Calculated properties

Task: estimate the DFT-LDA result for a neutral Zr interstitial in Zr2Fe (space group I4/mcm) (24-atom cell).
Answer: electronic DOS in a window of about ±0.4 eV centered on the Fermi energy 1.080 states/eV per atom

Task: estimate the HSE06@PBE result for tetragonal HfZrSi2O8 (space group No. 119).
Answer: calculated widest band gap in the vicinity of the Fermi level 6.798 eV and calculated energy of the lowest unoccupied state relative to the highest occupied state 6.798 eV

Task: estimate the WC result for the (110) surface plane of InSb (4.6 Å film) (remark: doubtful: it includes the strain energy of another functional's geometry).
Answer: E_surf 0.40 J m-2

Task: estimate the DFT (PBEsol) result for the (010) surface plane of orthorhombic Ta2WMo2 (space group No. 69) (4.6 Å film).
Answer: ⟨d_NN⟩ 2.607 Å, geometric slab thickness excluding atomic radii 2.325 Å and separation of the closest pair of atoms 2.494 Å

Q: What does LAK give for a neutral Sn-on-Ge antisite in SnGe (space group F-43m) (32-atom cell)?
A: The electronic DOS in a window of about ±0.4 eV centered on the Fermi energy is 0.036 states/eV per atom.

Q: What does optB88-vdW give for a neutral selenium antisite on the bismuth site (Se_Bi) in triclinic BiSbSeTe2 (space group No. 2) (30-atom cell, from the pure elements) (remark: doubtful: it includes the strain energy of another functional's geometry)?
A: The defect formation enthalpy ΔH_f is 1.30 eV.

As measured, CaF2 (Fm-3m) has a band gap of 12.0 eV (approximate value).
Q: What does DFT (PBEsol) give for cubic CaF2 (space group No. 225)?
A: The calculated E_g is 7.21 eV.

Task: estimate the DFT (PBEsol) result for the (11-20) surface of delta-WN (space group P-6m2) (9.9 Å film).
Answer: electronic DOS in a window of about ±0.2 eV centered on the Fermi energy 0.454 states/eV per atom

Experimentally, Sn (I41/amd) has a mean surface energy of 0.673 J/m² (at melting point, in vacuum, zero creep).
Q: What does DFT (PBE) give for the (100) surface plane of beta-Sn (11.9 Å film)?
A: The E_surf is 0.37 J m-2.

Q: What does DFT (PBEsol) give for the (100) surface plane of γ-Nb4N3 (space group No. 139) (6.5 Å film)?
A: The ⟨d_NN⟩ is 2.097 Å, the geometric slab thickness excluding atomic radii is 4.608 Å and the separation of the closest pair of atoms is 2.037 Å.

Q: What does r2SCAN meta-GGA give for monoclinic K3NaAg8S6 (space group No. 8)?
A: The average volume per atom is 22.3 A^3/atom.

Measurements on Cu (Fm-3m) find a mean surface energy of 1.78 J/m².
Task: estimate the PW91 result for the (111) surface of Cu (space group Fm-3m) (10.3 Å film) (remark: doubtful: it includes the strain energy of another functional's geometry).
Answer: E_surf 1.29 J m-2

Q: What does MACE-MPA-0 (machine-learned potential) give for orthorhombic Hf4TaVNb2N8 (space group No. 42)?
A: The G_VRH is 150.8 GPa, the isotropic Young's modulus in the Voigt–Reuss–Hill (VRH) scheme is 383.6 GPa, the max. Γ phonon freq. (computed cell) is 605.8 cm^-1, the mixing energy relative to Hf2TaNbN4 and Hf2VNbN4 in the Pmm2 structure is -0.457 meV atom⁻¹, the Poisson's ratio (Voigt–Reuss–Hill average) is 0.272 and the polycrystalline longitudinal elastic wave velocity v_l is 6.413 km/s.

Task: estimate the PBE+D3(BJ) result for neutral interstitial lithium (Li_i) in β-SiC (54-atom cell, Si-rich) (remark: doubtful: it includes the strain energy of another functional's geometry).
Answer: defect formation enthalpy ΔH_f 1.68 eV

Task: estimate the DFT (PBEsol) result for substitutional hafnium on the yttrium site (Hf_Y) in tetragonal YRu2Si2 (space group No. 139) (1 in 5).
Answer: electronic DOS in a window of about ±0.4 eV centered on the Fermi energy 0.496 states/eV per atom

Q: What does DFT-LDA give for N substituting for S (next to 2 Sc and 2 Zr) in Sc2ZrAs2S2 (space group Pmmm) (1 in 8) (remark: doubtful: it includes the strain energy of another functional's geometry)?
A: The substitution energy is 1.72 eV.

Q: What does DFT-LDA give for Zr3PtS4Te4 (space group Pm)?
A: The electronic DOS in a window of about ±0.4 eV centered on the Fermi energy is 0.240 states/eV per atom.

Q: What does DFT (PBE) give for monoclinic Ni2PAsS2 (space group No. 4)?
A: The separation of the closest pair of atoms is 2.173 Å.

Q: What does DFT (PBEsol) give for the (010) surface plane of wurtzite-derived MgGeN2 (6.6 Å film)?
A: The VBM depth below vacuum is 5.47 eV.

Q: What does optB88-vdW give for the (010) surface plane of orthorhombic HfTiVN3 (space group No. 44) (8.7 Å film) (remark: doubtful)?
A: The magnetization M is 0.11 μB per atom.

Q: What does rev-vdW-DF2 give for the (100) surface plane of orthorhombic LiBiSeTe (space group No. 31) (4.4 Å film)?
A: The electron affinity (EA) is 3.75 eV.

Q: What does rVV10 give for a 2D slab of orthorhombic Nb2S5 (space group No. 59) (2 layers)?
A: The electron affinity (EA) is 5.90 eV.

Q: What does r2SCAN meta-GGA give for substitutional bismuth on the tin site (Bi_Sn) (next to 4 Sn) in rhombohedral SiSn (space group No. 160) (1 in 16) (remark: doubtful: it includes the strain energy of another functional's geometry)?
A: The substitution energy is 0.67 eV.

Q: What does HSE06@PBE give for the (11-20) surface plane of trigonal SnSiC2 (space group No. 156) (8.4 Å film)?
A: The VBM depth below vacuum is 5.30 eV.

Task: estimate the SCAN result for monoclinic Ti4Al3Si4Ge (space group No. 5) (remark: doubtful: it includes the strain energy of another functional's geometry).
Answer: mixing energy relative to TiSiGe and TiAlSi in the Fdd2 structure -13.69 meV atom⁻¹

Task: estimate the DFT (PBE) result for the (010) surface plane of orthorhombic PdNiGe2 (space group No. 26) (18.0 Å film).
Answer: work function φ 4.06 eV

Task: estimate the r2SCAN meta-GGA result for the (100) surface of InGaAl2N4 (space group I-4) (4.5 Å film).
Answer: E_surf 2.48 J m-2

Task: estimate the DFT-LDA result for a 2D slab of monoclinic MoSeS (space group No. 12) (2 layers).
Answer: electron affinity (EA) 4.16 eV

Task: estimate the DFT (PBE) result for monoclinic Al4SbPAs2 (space group No. 6) (remark: doubtful).
Answer: ε_s 12.0

Task: estimate the MACE-MPA-0 (machine-learned potential) result for orthorhombic HfZrCSi (space group No. 26).
Answer: Debye temperature from elastic constants 412.8 K

Task: estimate the r2SCAN meta-GGA result for the (001) surface of Na3SbS4 (space group I-43m) (10.7 Å film).
Answer: E_surf 0.28 J m-2

Q: What does HSE06@PBE give for a 2D slab of hexagonal ZrS2 (space group No. 186) (1 layer)?
A: The electron affinity (EA) is 4.84 eV.